First-principles data

KLaO6Sn2 (space group I-42m) ((001) biaxial strain, ε = -2.25%) was studied in PBEsol+D3, where its effective mass of electrons equals 0.29 m_e.

Within DFT-LDA, a sheet of ZrNBr (+1% biaxial strain in its plane) is found to have an effective mass of electrons of 0.60 m_e.

HfN4O2Si2Zr (space group P1) was studied in DFT (PBE), where its effective mass of electrons equals 1.23 m_e.

Within r2SCAN meta-GGA, an ultrathin sheet of Ga5InTe6 (biaxial strain ε∥ = -2.4%) is found to have an effective mass of electrons of 0.40 m_e.

K3Nb2O9Sb (space group P4/mmm) was studied in DFT (PBE), where its effective mass of electrons equals 0.31 m_e.

BST50 (BaSrTi2O6) (space group Pm) ((001) biaxial strain, ε = +2.4%) was studied in DFT (PBEsol), where its effective mass of electrons equals 0.65 m_e.

hexagonal boron nitride ((0001) biaxial strain, ε = +2%) was studied in GLLB-SC, where its effective mass of electrons equals 0.67 m_e.

BiHgO2 (space group C2/m) was studied in PBE+D3, where its effective mass of electrons equals 0.29 m_e.

Within r2SCAN meta-GGA, Ba3P4 (space group Fdd2) (using the Sr3P4 cell parameters) is found to have an effective mass of electrons of 0.39 m_e.

Within DFT (PBEsol), a sheet of ZrPtS2Se2 (+3.2% biaxial strain in its plane) (remark: doubtful: the k-points may have missed a band edge, or a crossing of bands) is found to have an effective mass of electrons of 0.44 m_e.

Within DFT (PBE), an ultrathin sheet of molybdenum disulfide (MoS2) is found to have an effective mass of electrons of 0.45 m_e.

YSc3InN5 (space group Cm) (+1.2% uniaxial strain along [010]) was studied in r2SCAN meta-GGA, where its effective mass of electrons equals 0.40 m_e.

Within DFT-LDA, AgGaSSe (space group Cc) is found to have an effective mass of electrons of 0.09 m_e.

Within DFT (PBE), NaLiNb2Se6 (space group R3) is found to have an effective mass of electrons of 0.50 m_e.

CKNO (space group R3m) was studied in SCAN, where its effective mass of electrons equals 0.66 m_e.

Within DFT (PBE), Ba3HfTi2O9 (space group Pmm2) (+1.6% biaxial strain in the (001) plane) is found to have an effective mass of electrons of 0.85 m_e.

Within DFT (PBEsol), AgGaLa4O8 (space group C2/m) is found to have an effective mass of electrons of 0.52 m_e.

Within DFT-LDA, O6SnSr2Zr (space group P4/mmm) is found to have an effective mass of electrons of 0.37 m_e.

BiCs2F6In (space group Fm-3m) was studied in DFT (PBE), where its effective mass of electrons equals 0.37 m_e.

Cs2K3NaO2Te (space group P-4m2) was studied in DFT (PBEsol) (remark: doubtful: the gap is so narrow that the bands may be inverted), where its effective mass of electrons equals 0.32 m_e.

Within WC, ClCu3S3Te (space group R3m) ((0001) biaxial strain, ε = +2%) is found to have an effective mass of electrons of 0.33 m_e.

Within LAK, AlAs3In3P (space group Pm) (at 3 GPa) is found to have an effective mass of electrons of 0.10 m_e.

Within RPBE, Mg2TiGeO6 (space group R3) (on the lattice of Mg2SnGeO6) (remark: doubtful) is found to have an effective mass of electrons of 2.25 m_e.

Within DFT (PBEsol), cotunnite (lead chloride) ((010) biaxial strain, ε = +2.4%) (remark: doubtful: the k-points may have missed a band edge, or a crossing of bands) is found to have an effective mass of electrons of 0.88 m_e.